Relaxed structures from a DFT study of Ge on As's site at the B core of the 90° Shockley partial in BAs (F-43m)

They can include metastable forms and reference structures, such as a clean host or a free molecule. Learned potentials proposed many of the starting structures, and made any amorphous part.

The defect in the dipole's cell (As287B288Ge, charge -1), relaxed in r2SCAN:
576
Lattice="16.5858 -16.6472 0.0114 18.557 16.6472 -0.0169 0 0 13.5337" pbc="T T T"
As 17.331 -14.205 0.023
B 19.243 -13.496 0.023
As 13.288 -11.441 0.016
As 19.155 -11.424 0.016
B 15.241 -10.737 0.018
B 21.072 -10.703 0.01
As 9.283 -8.676 0.016
As 15.204 -8.654 0.013
As 21.041 -8.65 0.008
B 11.26 -7.962 0.007
B 17.163 -7.965 0.013
As 17.179 -5.889 0.012
As 22.987 -5.917 0.003
B 24.933 -5.26 0.02
B 7.259 -5.168 0.006
B 13.261 -5.172 0.008
B 19.143 -5.203 0.009
As 24.965 -3.209 0.03
As 7.197 -3.073 0.009
As 13.344 -3.082 0
As 19.224 -3.129 0.009
B 3.215 -2.431 0.023
B 15.358 -2.418 0.015
B 21.196 -2.449 0.001
As 15.572 -0.342 0.021
B 0.988 0.354 0.032
B 17.557 0.351 0.005
As 17.791 2.423 0.009
As 29.999 2.378 0.016
As 6.492 2.489 0.006
As 12.063 2.549 0.022
B 25.823 3.016 0.035
B 19.78 3.118 0.006
B 31.94 3.129 0.01
B 14 3.177 0.008
As 25.848 5.135 0.016
As 14.075 5.226 0.008
As 19.888 5.193 0.006
B 27.84 5.848 0.005
B 16.018 5.903 0.005
B 21.87 5.875 0.009
As 10.251 7.976 -0.007
As 16.052 7.963 0.006
As 21.905 7.962 0.006
B 12.19 8.637 0.014
B 17.992 8.66 0.003
B 23.874 8.655 0.01
As 12.182 10.676 0.031
As 17.976 10.731 0.001
As 23.863 10.753 0.003
B 14.104 11.374 -0.004
B 19.913 11.432 0.001
As 19.838 13.509 0.001
B 15.941 14.179 -0.007
B 26.906 -2.582 0.108
As 2.99 -0.339 0.064
B 6.745 0.399 0.078
B 11.606 0.566 0.289
As 27.212 -0.588 0.409
B 9.95 0.56 0.985
As 29.49 -0.555 1.545
As 9.328 2.537 1.524
B 10.284 -5.121 1.644
As 10.294 -3.001 1.581
B 7.364 5.967 1.642
As 14.41 -14.214 1.711
B 16.337 -13.5 1.713
As 16.239 -11.428 1.708
As 22.041 -11.397 1.693
B 12.26 -10.783 1.709
B 18.175 -10.731 1.706
As 12.238 -8.673 1.7
As 18.138 -8.659 1.703
As 23.932 -8.651 1.678
B 8.292 -7.961 1.708
B 14.213 -7.968 1.707
B 20.08 -7.963 1.701
B 25.875 -8.004 1.695
As 25.873 -5.976 1.705
As 14.228 -5.872 1.703
As 20.095 -5.898 1.7
As 8.293 -5.835 1.694
B 16.213 -5.194 1.706
B 22.045 -5.219 1.696
As 22.112 -3.152 1.698
As 4.241 -3.103 1.72
As 16.298 -3.114 1.709
B 29.701 -2.581 1.696
B 24.064 -2.491 1.714
B 6.194 -2.37 1.726
B 12.384 -2.357 1.677
B 18.287 -2.428 1.702
As 18.48 -0.354 1.691
As 24.237 -0.408 1.683
B 20.483 0.342 1.668
B 33.232 0.347 1.684
B 14.693 0.364 1.724
As 14.898 2.439 1.702
As 20.742 2.411 1.69
As 3.642 2.454 1.707
B 28.873 2.984 1.704
B 16.861 3.125 1.701
B 22.779 3.076 1.692
B 5.519 3.196 1.687
B 11.178 3.305 1.683
As 28.829 5.122 1.695
As 16.963 5.197 1.698
As 22.858 5.168 1.696
As 11.204 5.307 1.692
B 24.859 5.835 1.717
B 13.141 5.935 1.698
B 18.925 5.891 1.697
As 13.158 7.971 1.705
As 18.964 7.967 1.696
As 24.878 7.956 1.702
B 15.088 8.656 1.697
B 20.922 8.662 1.696
As 15.072 10.711 1.697
As 20.91 10.746 1.695
B 16.993 11.418 1.692
B 22.863 11.456 1.695
As 16.919 13.486 1.686
B 18.829 14.199 1.69
As 18.618 16.29 1.698
B 27.804 -5.32 1.754
As 27.799 -3.293 1.798
As 12.726 -0.286 1.764
B 3.965 0.375 1.769
As 26.738 2.314 1.775
As 6.032 -0.269 1.865
B 26.193 0.284 1.937
As 9.847 -0.241 3.026
B 8.351 3.276 3.246
B 9.415 -2.304 3.292
As 32.279 -0.384 3.343
B 23.303 0.305 3.345
B 30.237 0.311 3.317
As 8.331 5.297 3.312
As 17.335 -14.204 3.404
B 19.244 -13.491 3.406
As 13.284 -11.45 3.398
As 19.154 -11.426 3.398
B 15.239 -10.743 3.398
B 21.073 -10.72 3.391
As 9.281 -8.68 3.398
As 15.204 -8.66 3.395
As 21.039 -8.665 3.39
B 11.252 -7.952 3.386
B 17.163 -7.969 3.395
B 22.97 -7.981 3.376
As 17.181 -5.893 3.393
As 22.973 -5.943 3.386
As 11.256 -5.831 3.365
B 24.914 -5.317 3.391
B 13.253 -5.159 3.397
B 19.143 -5.203 3.392
B 7.31 -5.11 3.396
As 24.929 -3.298 3.397
As 30.64 -3.209 3.408
As 13.307 -3.062 3.403
As 19.224 -3.131 3.39
As 7.298 -2.972 3.39
B 3.194 -2.435 3.401
B 15.34 -2.409 3.404
B 21.188 -2.446 3.387
As 21.35 -0.37 3.372
As 2.971 -0.342 3.415
As 15.552 -0.335 3.438
B 0.995 0.356 3.391
B 11.79 0.394 3.441
B 17.563 0.352 3.409
As 17.796 2.424 3.392
As 23.714 2.364 3.414
As 29.968 2.385 3.377
As 12.025 2.48 3.371
As 6.471 2.555 3.393
B 13.974 3.141 3.391
B 19.789 3.116 3.385
B 31.928 3.117 3.378
As 25.843 5.129 3.434
As 14.062 5.207 3.389
As 19.893 5.195 3.386
B 27.84 5.84 3.396
B 16.01 5.89 3.388
B 21.878 5.879 3.387
B 10.25 5.969 3.376
As 10.251 7.992 3.387
As 16.046 7.954 3.387
As 21.914 7.972 3.385
B 12.194 8.638 3.401
B 17.987 8.654 3.387
B 23.89 8.674 3.39
As 12.188 10.669 3.421
As 17.972 10.726 3.384
As 23.888 10.786 3.383
B 14.101 11.383 3.396
B 19.907 11.426 3.384
As 19.827 13.501 3.381
B 15.938 14.18 3.376
B 26.826 -2.594 3.506
B 25.813 3.009 3.477
B 6.924 0.56 3.692
As 26.516 -0.591 3.809
B 8.569 0.553 4.401
As 24.225 -0.564 4.93
As 9.189 2.519 4.926
As 10.291 -3.005 5.04
B 33.222 0.346 5.048
B 7.372 5.955 5.029
As 14.396 -14.218 5.089
B 16.329 -13.507 5.094
As 16.234 -11.433 5.092
As 22.039 -11.39 5.091
B 12.283 -10.749 5.088
B 18.172 -10.736 5.09
As 12.253 -8.653 5.079
As 18.134 -8.665 5.087
As 23.936 -8.653 5.065
B 8.29 -7.966 5.091
B 14.222 -7.959 5.085
B 20.075 -7.972 5.082
B 25.873 -7.987 5.087
As 25.873 -5.957 5.096
As 14.237 -5.871 5.083
As 20.087 -5.912 5.083
As 8.291 -5.842 5.086
B 27.808 -5.305 5.123
B 16.219 -5.194 5.085
B 22.031 -5.242 5.077
B 10.278 -5.126 5.066
As 22.082 -3.193 5.078
As 4.223 -3.122 5.085
As 16.304 -3.117 5.086
B 24.023 -2.577 5.074
B 29.661 -2.506 5.087
B 6.16 -2.372 5.082
B 18.293 -2.426 5.083
B 12.339 -2.35 5.12
As 18.492 -0.352 5.091
As 29.48 -0.412 5.056
B 20.473 0.347 5.072
B 3.846 0.37 5.12
B 14.578 0.37 5.145
As 14.883 2.439 5.091
As 20.73 2.418 5.083
As 3.639 2.459 5.088
B 16.857 3.121 5.082
B 22.748 3.098 5.084
B 28.955 3.088 5.096
B 5.524 3.213 5.09
B 11.128 3.176 5.058
As 11.175 5.234 5.063
As 16.961 5.195 5.081
As 22.847 5.182 5.084
As 28.88 5.176 5.083
B 13.119 5.9 5.081
B 18.925 5.887 5.079
B 24.845 5.858 5.101
As 13.146 7.949 5.088
As 18.963 7.963 5.078
As 24.872 7.966 5.086
B 15.083 8.638 5.079
B 20.921 8.656 5.078
As 15.073 10.692 5.078
As 20.905 10.738 5.075
B 16.991 11.416 5.075
B 22.856 11.443 5.075
As 16.922 13.489 5.071
B 18.834 14.199 5.072
As 18.631 16.291 5.061
As 27.798 -3.274 5.159
As 5.8 -0.289 5.173
As 12.496 -0.26 5.241
As 26.987 2.349 5.165
B 27.529 0.307 5.325
As 8.679 -0.269 6.406
B 9.143 -2.333 6.664
As 21.428 -0.379 6.729
As 32.356 -0.376 6.749
B 23.481 0.306 6.701
B 30.414 0.306 6.717
As 23.753 2.374 6.745
B 8.347 3.258 6.659
As 8.322 5.283 6.715
As 17.331 -14.205 6.789
B 19.243 -13.496 6.79
As 13.289 -11.442 6.783
As 19.155 -11.425 6.783
B 15.241 -10.737 6.784
B 21.072 -10.704 6.777
As 9.283 -8.676 6.784
As 15.204 -8.655 6.781
As 21.042 -8.651 6.775
B 11.258 -7.962 6.769
B 17.163 -7.966 6.779
B 22.978 -7.964 6.76
As 11.27 -5.853 6.754
As 17.179 -5.889 6.779
As 22.987 -5.917 6.77
B 24.933 -5.26 6.787
B 7.259 -5.17 6.778
B 13.264 -5.175 6.776
B 19.144 -5.203 6.775
As 24.965 -3.209 6.797
As 30.642 -3.225 6.763
As 7.192 -3.077 6.771
As 13.34 -3.087 6.779
As 19.225 -3.129 6.775
B 3.212 -2.431 6.79
B 15.356 -2.416 6.777
B 21.197 -2.449 6.767
As 2.99 -0.34 6.832
As 15.572 -0.341 6.79
B 0.987 0.354 6.799
B 6.744 0.39 6.844
B 17.558 0.351 6.771
As 17.791 2.423 6.776
As 29.999 2.377 6.783
As 6.494 2.486 6.772
As 12.063 2.552 6.79
B 25.823 3.016 6.802
B 19.781 3.118 6.773
B 31.941 3.128 6.776
B 14 3.178 6.776
As 25.849 5.135 6.783
As 14.075 5.227 6.775
As 19.888 5.193 6.773
B 27.841 5.848 6.772
B 10.249 5.946 6.751
B 16.018 5.903 6.772
B 21.871 5.876 6.776
As 10.251 7.976 6.76
As 16.052 7.963 6.773
As 21.905 7.962 6.773
B 12.19 8.637 6.781
B 17.992 8.66 6.77
B 23.875 8.655 6.778
As 12.182 10.676 6.798
As 17.976 10.731 6.768
As 23.86 10.753 6.771
B 14.103 11.374 6.763
B 19.913 11.432 6.768
As 19.836 13.508 6.767
B 15.941 14.179 6.76
B 26.906 -2.582 6.875
B 11.604 0.57 7.064
As 27.212 -0.588 7.176
B 9.95 0.568 7.761
As 29.49 -0.555 8.312
As 9.328 2.54 8.289
As 23.932 -8.65 8.445
B 10.284 -5.121 8.42
As 10.294 -3.001 8.36
As 24.237 -0.408 8.449
B 20.483 0.342 8.434
B 7.364 5.967 8.409
As 14.41 -14.214 8.477
B 16.337 -13.5 8.48
As 16.239 -11.428 8.475
As 22.042 -11.398 8.459
B 12.26 -10.783 8.472
B 18.175 -10.731 8.473
As 12.238 -8.673 8.466
As 18.138 -8.659 8.47
B 8.292 -7.96 8.477
B 14.213 -7.967 8.473
B 20.08 -7.962 8.467
B 25.875 -8.004 8.462
As 25.873 -5.976 8.472
As 14.227 -5.872 8.477
As 20.095 -5.898 8.467
As 8.293 -5.834 8.467
B 27.804 -5.32 8.521
B 16.213 -5.194 8.472
B 22.045 -5.219 8.463
As 22.112 -3.152 8.465
As 4.242 -3.103 8.482
As 16.297 -3.113 8.475
B 29.701 -2.581 8.463
B 24.064 -2.491 8.481
B 6.194 -2.37 8.499
B 12.385 -2.357 8.454
B 18.286 -2.428 8.465
As 18.481 -0.354 8.458
As 12.726 -0.286 8.536
B 33.232 0.347 8.451
B 3.966 0.374 8.535
B 14.693 0.364 8.493
As 26.738 2.314 8.542
As 14.898 2.439 8.47
As 20.742 2.411 8.457
As 3.643 2.453 8.474
B 28.873 2.984 8.471
B 16.861 3.125 8.468
B 22.779 3.076 8.459
B 5.52 3.194 8.455
B 11.178 3.305 8.452
As 28.829 5.122 8.462
As 16.963 5.197 8.465
As 22.858 5.168 8.464
As 11.204 5.308 8.459
B 24.859 5.835 8.484
B 13.141 5.936 8.465
B 18.925 5.891 8.464
As 13.158 7.971 8.472
As 18.964 7.967 8.463
As 24.878 7.957 8.47
B 15.089 8.657 8.464
B 20.922 8.662 8.463
As 15.073 10.711 8.464
As 20.91 10.746 8.462
B 16.993 11.418 8.46
B 22.864 11.456 8.464
As 16.92 13.486 8.454
B 18.829 14.199 8.458
As 18.618 16.29 8.465
As 27.799 -3.293 8.565
As 6.034 -0.27 8.635
B 26.193 0.284 8.704
As 9.843 -0.246 9.789
B 8.352 3.276 10.014
B 11.255 -7.952 10.148
B 22.97 -7.982 10.143
As 11.251 -5.835 10.147
B 9.408 -2.297 10.057
As 21.349 -0.37 10.138
As 32.28 -0.384 10.11
B 23.303 0.305 10.112
B 30.237 0.311 10.084
As 29.968 2.385 10.144
As 12.025 2.476 10.139
B 31.928 3.118 10.145
As 8.331 5.297 10.079
B 10.251 5.969 10.143
As 19.83 13.502 10.147
B 15.938 14.18 10.144
As 17.335 -14.204 10.171
B 19.245 -13.491 10.173
As 13.283 -11.448 10.164
As 19.154 -11.426 10.165
B 15.238 -10.742 10.164
B 21.073 -10.72 10.158
As 9.281 -8.679 10.166
As 15.203 -8.66 10.163
As 21.039 -8.665 10.156
B 17.162 -7.969 10.161
As 17.18 -5.892 10.161
As 22.972 -5.943 10.153
B 24.914 -5.317 10.158
B 13.248 -5.155 10.166
B 19.142 -5.203 10.158
B 7.314 -5.105 10.169
As 24.928 -3.298 10.164
As 30.641 -3.209 10.175
As 13.308 -3.056 10.186
As 19.222 -3.131 10.156
As 7.308 -2.964 10.154
B 3.198 -2.435 10.168
B 15.34 -2.411 10.166
B 21.186 -2.446 10.153
As 2.973 -0.342 10.183
As 15.553 -0.335 10.207
B 0.996 0.356 10.158
B 11.787 0.391 10.211
B 17.563 0.352 10.175
As 17.797 2.424 10.159
As 23.714 2.364 10.181
As 6.471 2.555 10.161
B 25.813 3.009 10.243
B 13.974 3.142 10.158
B 19.789 3.116 10.152
As 25.843 5.129 10.201
As 14.062 5.207 10.156
As 19.893 5.195 10.153
B 27.839 5.841 10.162
B 16.01 5.89 10.155
B 21.877 5.879 10.154
As 10.251 7.992 10.154
As 16.046 7.954 10.154
As 21.915 7.972 10.152
B 12.194 8.638 10.168
B 17.988 8.655 10.154
B 23.89 8.675 10.157
As 12.189 10.669 10.188
As 17.972 10.726 10.151
As 23.892 10.788 10.152
B 14.101 11.383 10.163
B 19.908 11.427 10.151
B 26.826 -2.594 10.273
B 6.926 0.56 10.461
As 26.516 -0.591 10.575
B 8.571 0.55 11.17
As 24.225 -0.564 11.697
As 9.189 2.516 11.692
As 12.252 -8.652 11.846
As 23.936 -8.653 11.832
B 20.075 -7.972 11.849
As 20.086 -5.912 11.85
B 22.031 -5.242 11.844
B 10.276 -5.124 11.835
As 22.081 -3.193 11.845
Ge 10.292 -3.001 11.809
B 24.022 -2.577 11.841
B 6.164 -2.372 11.849
B 18.292 -2.427 11.85
As 29.48 -0.411 11.823
B 20.472 0.347 11.839
B 33.222 0.346 11.814
As 20.729 2.417 11.85
B 16.858 3.123 11.849
B 11.127 3.175 11.825
As 11.175 5.233 11.829
As 16.962 5.196 11.848
As 28.88 5.177 11.85
B 13.119 5.9 11.848
B 18.926 5.888 11.846
B 7.372 5.954 11.796
As 18.964 7.963 11.845
B 15.084 8.638 11.846
B 20.922 8.656 11.845
As 15.073 10.692 11.845
As 20.907 10.739 11.841
B 16.992 11.416 11.842
B 22.858 11.444 11.842
As 16.923 13.489 11.837
B 18.836 14.199 11.839
As 18.632 16.291 11.827
As 14.395 -14.217 11.856
B 16.329 -13.507 11.861
As 16.234 -11.432 11.859
As 22.039 -11.39 11.857
B 12.283 -10.747 11.855
B 18.171 -10.735 11.857
As 18.133 -8.665 11.854
B 8.283 -7.965 11.858
B 14.221 -7.958 11.852
B 25.873 -7.987 11.854
As 25.873 -5.957 11.863
As 14.235 -5.87 11.851
As 8.303 -5.845 11.853
B 27.808 -5.305 11.89
B 16.218 -5.193 11.852
As 27.798 -3.274 11.926
As 4.229 -3.12 11.852
As 16.303 -3.116 11.853
B 29.661 -2.506 11.854
B 12.333 -2.348 11.891
As 18.491 -0.352 11.858
As 5.801 -0.288 11.942
B 3.847 0.371 11.887
B 14.577 0.376 11.911
As 26.987 2.349 11.931
As 14.886 2.44 11.857
As 3.639 2.46 11.855
B 22.747 3.097 11.851
B 28.954 3.089 11.863
B 5.523 3.215 11.857
As 22.846 5.18 11.851
B 24.843 5.856 11.867
As 13.146 7.949 11.855
As 24.872 7.963 11.853
As 12.506 -0.27 12.005
B 27.529 0.307 12.092
As 8.669 -0.277 13.175
B 9.131 -2.331 13.426
B 8.348 3.256 13.426
B 22.978 -7.964 13.527
As 11.266 -5.857 13.508
As 30.642 -3.225 13.529
As 21.427 -0.379 13.496
As 32.356 -0.376 13.516
B 23.481 0.306 13.468
B 30.414 0.306 13.484
As 23.752 2.373 13.512
As 8.323 5.281 13.483
B 10.25 5.946 13.518
